Calculated properties

## splitting of cyclo[CH(SiH₂)CHCHCHCH] into cyclo[CH(SiH)CHCHCHCH] and atomic hydrogen on silicon-terminated MnP-type RhSi(011) (all species adsorbed, axes b < a < c)
harmonic transition-state theory on r2SCAN+rVV10//rev-vdW-DF2 results
remark: the same calculation in rev-vdW-DF2 missed its lab check on barriers
log10 of the forward rate constant in s⁻¹ (200 °C): 7.6
log10 of the forward rate constant in s⁻¹ (300 °C): 8.7
log10 of the forward rate constant in s⁻¹ (400 °C): 9.4
log10 of the backward rate constant in s⁻¹ (300 °C, per site at unit coverages): 9.7

## N(CH₃)₃ transfer from adsorbed AlH(N(CH₃)₃) to the Co(0001) surface (leaving adsorbed AlH)
rev-vdW-DF2 results
remark: this method missed its lab check
activation barrier from the adsorbed reactant: 0.84 eV

## elementary step HCOO* + * → CO₂* + H* on Rh(211)
rev-vdW-DF2 results
remark: this method missed its lab check
activation barrier from the adsorbed reactant: 1.09 eV

## one Bi atom on free-standing monolayer 1H-MoS2 with O in place of both S atoms of one column
r2SCAN+rVV10 results
remark: this method missed its lab check
binding energy (at its deepest site, against the free atom, positive if bound): 0.42 eV
energy relative to the free atom (at the transition state for passing through): 6.92 eV
energy relative to bulk Bi (at its deepest site): 2.13 eV
energy relative to bulk Bi (at the transition state for passing through): 9.47 eV
energy relative to an adatom on the pristine sheet (at its deepest site): -0.09 eV
energy relative to an adatom on the pristine sheet (at the transition state for passing through): 7.24 eV

## Ga₂O₃ (amorphous), metal with a share of the trapped electrons at an O vacancy (charge 0)
r2SCAN ΔSCF results
remark: not checked against measurements; a learned potential made the glass; some sites include a lasting rearrangement of the glass
core-level Ga 2p binding-energy shift (relative to its element's mean in the defect-free film, mean over 33 sites where that is Ga): -0.29 eV
core-level Ga 2p binding-energy shift (relative to its element's mean in the defect-free film, lowest of 33 sites where that is Ga): -0.96 eV
core-level Ga 2p binding-energy shift (relative to its element's mean in the defect-free film, highest of 33 sites where that is Ga): 0.24 eV
scatter (1σ) of the core-level Ga 2p binding-energy shift (over 33 sites where that is Ga): 0.31 eV
core-level Ga 2p binding-energy shift (relative to its element's mean in the defect-free film, mean over the 22 sites where it's bonded to 3 O): -0.23 eV
core-level Ga 2p binding-energy shift (relative to its element's mean in the defect-free film, mean over the 10 sites where it's bonded to 4 O): -0.38 eV

## PtAl intermetallic in P2₁3, free-standing wire, 0.59 nm across and running along [111],, modeled as a periodic Al₈Pt₈ cell of 16 atoms
DFT (r2SCAN) results
share of the bulk's bonds lost in the ideal cut (bonds of up to 3.12 Å): 47 %
share of undercoordinated atoms in the ideal cut: 100 %

## oxygen vacancy (V_O) in the vicinity of the HfO₂/Si(001) interface, 0.3 Å into the amorphous HfO2 from interface 1, the upper (001) face of Si against HfO2
TASK results
remark: one site in one model; one charge is only metastable; a lower structure may be missing; the same calculation in HSE06 missed its lab check
transition level above valence band of Si (+2/+1): -0.20 eV

## B–Ar pair (neutral atoms, isolated), lowest electronic state found, interaction energy divided by the bare nuclear Coulomb repulsion
scalar-relativistic r2SCAN results
remark: not checked against measurements
screening function (2.2 Å apart): 0.000713
screening function (2.4 Å apart): 0.000391
screening function (2.6 Å apart): 0.000190
screening function (2.8 Å apart): 7.33e-05
screening function (3 Å apart): 1.13e-05

## seventh intermediate in the aqueous cleavage of the Si-N bond of Si(NH2)3-NH2 (a cluster model of silicon nitride) by water (helped by H2PO4⁻), 3 further explicit waters, etchant at 1 mol/L, associative path; at this point: adduct
ωB97M-V/SMD//B3LYP-D4 results
Si-N Wiberg bond order (bond to the leaving group): 0.42
intrinsic atomic orbital charge on the central Si: 1.74 e
intrinsic atomic orbital charge on the leaving N: -0.76 e
Si-O Wiberg bond order (new bond): 0.72

## bixbyite In₂O₃ in Ia-3, substitutional gallium impurity at the indium site, net charge +1, electron spin 1/2, host In site with 6 bonds to O averaging 2.18 Å, symmetry close to C1
PBEsol on HSE06 geometries results
net spin on all the Ga atoms: -0.01 electrons
net spin on all the In atoms: -0.01 electrons
net spin on all the O atoms: 1.02 electrons

## amorphous phase of In-Ga-Zn-O with 3:1:2 cation stoichiometry, O atom (bonded to 1 In and 2 Ga; 3.69 Å from the defect) at an O vacancy holding two H (charge +2; as one H on metal and a hydroxyl; the missing O was bonded to 1 In, 1 Ga and 2 Zn; nearest metals Zn at 1.7 Å, Ga at 2.0 Å, Zn at 2.1 Å, In at 3.0 Å and Ga at 3.4 Å)
LAK on r2SCAN geometries results
remark: such values missed their lab check; a learned potential made the glass; includes a lasting rearrangement of the glass
quadrupole coupling C_Q of ¹⁷O: 4.77 MHz

## the gas-phase oxidative addition IrCl(CO)3 + NH3 → IrH(NH2)Cl(CO)3
CCSD(T)//ωB97X-D3(BJ) results
remark: the same calculation in ωB97M-V missed its lab check on transition metals' reaction enthalpies
reaction enthalpy at 298 K: 57.0 kJ/mol

## SiGe (F-43m) at a substitutional P doping level of 3.7×10²⁰ cm⁻³ (Si-site dopant fraction x = 1.56%), non-SOC calculation, ordered alloy host at its undoped r2SCAN lattice constants, periodic neutral impurity array
LAK on r2SCAN geometries results
remark: not checked against measurements
dopant scattering potential for electrons (rms matrix element times cell volume, between states 0.57 Å⁻¹ apart and 0.04 eV from the band edge): 11 eV Å³

## Mo(NH₃)Cl* → Mo(NH₃)* + Cl* on the Mo/N-terminated β-Mo₂N(001) surface
harmonic transition-state theory on optB88-vdW//rev-vdW-DF2 results
remark: the same calculation in rev-vdW-DF2 missed its lab check on barriers
log10 of the forward rate constant in s⁻¹ (200 °C): 10.7
log10 of the forward rate constant in s⁻¹ (300 °C): 11.0
log10 of the forward rate constant in s⁻¹ (400 °C): 11.3
log10 of the backward rate constant in s⁻¹ (300 °C, per site at unit coverages): 12.1

## Al at the coincidence interface of Cu(111) with Ta-terminated rock-salt TaN(111), substituting for Cu 1.2 Å from the interface plane, one solute atom per 0.72 nm², matched at 13:9 surface cells, rotated by 13.9°, TaN strained by -2.3% and -2.3%
DFT (r2SCAN) results
remark: not checked against measurements; an idealized interface, with no sites tried inside the TaN; the partner has distorted
segregation energy from a substitutional site in bulk Cu (negative if bound): -0.14 eV

## gas-phase dissociation Ta(O)Me2⁺ → TaMe2⁺ + O
ωB97M-V//ωB97X-D3(BJ) results
remark: not checked against measurements
dissociation energy at 0 K: 7.45 eV

## gaseous Ga(OAc)⁺, doublet, cation of: (acetato)gallium
ωB97X-D3(BJ) results
zero-point energy: 1.397 eV
lowest harmonic wavenumber: 54 cm-1
highest harmonic wavenumber: 3215 cm-1

## Ge (Fd-3m) doped with 1.85 at.% substitutional Al (8.1×10²⁰ cm⁻³), periodically repeated neutral dopants, lattice constants fixed at the undoped r2SCAN values, no SOC, L-point conduction band edge
LAK on r2SCAN geometries results
remark: not checked against measurements
energy of the conduction valley at Γ relative to the band edge (undoped host): 0.032 eV
change on doping in the energy of the conduction valley at Γ relative to the band edge: 0.014 eV
energy of the conduction valley at 0.81 of the way from Γ to X relative to the band edge (undoped host): 0.300 eV
change on doping in the energy of the conduction valley at 0.81 of the way from Γ to X relative to the band edge: -0.017 eV

## Nb in Im-3m, Nb-site As at the energy barrier top for 1/2[1-11] shear on (110)
PBEsol on r2SCAN geometries results
remark: not checked against measurements
segregation energy (on the site nearest the fault plane, negative if bound): -0.277 eV

## ordered Hf₀.₅Zr₀.₅O₂ in Pc, substitutional yttrium impurity at the hafnium site, M_tot = 2 μ_B at q = +1, M_tot = 1 μ_B at q = 0, metastable state at q = 0
HSE06 + one-dimensional multiphonon theory results
remark: the same atoms are lower as another defect; the host also self-traps holes; from an extrapolated curve; near or past the s-wave limit, so it only shows fast capture; such values missed their lab check badly, and real capture can be far faster
direct multiphonon capture cross-section at 300 K (hole capture at charge 0): 5.9e-15 cm²
direct multiphonon capture cross-section at 150 K (hole capture at charge 0): 4.5e-15 cm²
direct multiphonon capture cross-section at 450 K (hole capture at charge 0): 7e-15 cm²
direct multiphonon capture coefficient at 300 K (hole capture at charge 0): 4.4e-08 cm³/s
activation energy of the capture cross-section near 300 K (hole capture at charge 0): 0.01 eV

## substitutional Ga on the W site in freestanding 2H-WSe₂ monolayer
hybrid DFT (HSE06) results
remark: the spin is unsure; such sites, shapes and spins missed their lab check
net spin moment (charge +1): 2 μB
net spin moment (charge 0): 3 μB
net spin moment (charge -1): 2 μB

## amorphous In-Zn oxide (In:Zn = 2:1), In atom (bonded to 5 O; 2.60 Å from the defect) at interstitial H (charge -1; as a hydroxyl; nearest metals Zn at 2.5 Å, Zn at 2.6 Å, In at 2.6 Å, In at 2.6 Å and In at 2.8 Å)
DFT (r2SCAN) results
remark: not checked against measurements; a learned potential made the glass; it may ionize in a larger cell; metals trap two of the electrons, and in HSE06 such forms are almost never as stable as charge +1; includes a lasting rearrangement of the glass; without the cell's charged background, about 0.2 eV higher per unit of positive charge; with the core hole its sign may differ
initial-state In 1s binding-energy shift (relative to its element's mean in the defect-free film): -0.03 eV
initial-state In 1s binding-energy shift (relative to the same atom without the defect): 0.07 eV

## low-density a-InGaZnO₄ model with ρ = 5.24 g·cm⁻³, O atom (bonded to 3 In and 1 Ga; 2.86 Å from the defect) at an O vacancy holding two H (charge 0; as two H on metals; the missing O was bonded to 2 Ga and 1 Zn; nearest metals Ga at 1.9 Å, Zn at 2.1 Å, Ga at 2.2 Å, In at 3.4 Å and Ga at 3.7 Å)
HSE06 on r2SCAN geometries results
remark: such values missed their lab check; a learned potential made the glass
quadrupole coupling C_Q of ¹⁷O: 2.64 MHz

## splitting of chemisorbed CF₂CCHC(CF₂)O into adsorbed CFCCHC(CF₂)O and a fluorine adatom on Al-terminated θ-CuAl₂(001)
harmonic transition-state theory on optB88-vdW//rev-vdW-DF2 results
remark: the same calculation in rev-vdW-DF2 missed its lab check on barriers
log10 of the forward rate constant in s⁻¹ (200 °C): 11.2
log10 of the forward rate constant in s⁻¹ (300 °C): 11.4
log10 of the forward rate constant in s⁻¹ (400 °C): 11.6
log10 of the backward rate constant in s⁻¹ (300 °C, per site at unit coverages): -7.0

## LuZn₃ intermetallic in Pnma, r²SCAN meta-GGA geometry, axes labelled c, a, b from longest to shortest
DFT (PBEsol) results
ballistic conductance per area (across the (001) plane): 0.341 ×10¹⁵ S/m²
ballistic conductance per area (across the (100) plane): 0.456 ×10¹⁵ S/m²
ballistic conductance per area (across the (010) plane): 0.529 ×10¹⁵ S/m²
ballistic conductance per area (across the (110) plane): 0.519 ×10¹⁵ S/m²
ballistic conductance per area (across the (101) plane): 0.458 ×10¹⁵ S/m²
ballistic conductance per area (across the (011) plane): 0.512 ×10¹⁵ S/m²

## reaction 2 NiCp2(g) + Si2H6(g) → Ni2Si(s) + cyclo[CH(SiH3)CHCHCHCH](g) + 3 CpH(g)
RPBE//rev-vdW-DF2 results
remark: this method missed its lab check, putting depositions too far uphill
electronic reaction energy: -3.40 eV
reaction free energy with each gas at 1 bar (200 °C): -3.88 eV
reaction free energy with each gas at 1 bar (300 °C): -4.02 eV
reaction free energy with each gas at 1 bar (400 °C): -4.14 eV

## bare Si(100), with buckled dimers (p(2×2)), reaction ZrCl4 → ZrCl3* + Cl* (dissociative adsorption), 1.18 nm² cell
r2SCAN+rVV10 results
change in the cell's outward dipole (with the products adsorbed, from the surface before the step): 0.03 e Å

## gas-phase dissociation InH3(NHMe2) → InH3 + HNMe2
ωB97M-V//ωB97X-D3(BJ) results
remark: not checked against measurements
bond dissociation energy at 0 K: 0.89 eV

## w-GaN:Lu with Lu at 16.7% of cation sites, (0001) film biaxially strained by 0%, one Ga₄₀Lu₈N₄₈ SQS, P reversal in 48 f.u., lowest path found, path unconstrained
r2SCAN+rVV10 results
volume per cation site (at the transition state): 24.45 Å³
c/a ratio (at the transition state): 1.622
computed band gap (at the transition state): 2.19 eV

## N–Pd pair (neutral atoms, isolated), lowest-energy state found, with respect to the isolated atoms
scalar-relativistic ωB97M-V results
remark: not checked against measurements
interaction energy (0.45 Å apart): 889.5 eV
interaction energy (0.5 Å apart): 661.5 eV
interaction energy (0.6 Å apart): 363.4 eV
interaction energy (0.7 Å apart): 198.6 eV
interaction energy (0.8 Å apart): 110.7 eV
interaction energy (0.9 Å apart): 63.10 eV

## the gas-phase dissociative electron attachment e⁻ + CH2Cl2 → CH2Cl⁻ + Cl
PBE0-D3(BJ)//ωB97X-D3(BJ) results
remark: not checked against measurements
thermochemical threshold energy at 0 K: 2.82 eV

## the aqueous cleavage of the Ge-O bond of Ge(OH)3-OGeH3 (a cluster model of GeO2) by H3PO4, 3 further explicit waters, etchant at 1 mol/L, associative path
ωB97M-V/SMD//B3LYP-D4 results
remark: this method missed its lab check
Gibbs energy of the product complex relative to the separated reactants (25 °C): 18.6 kJ/mol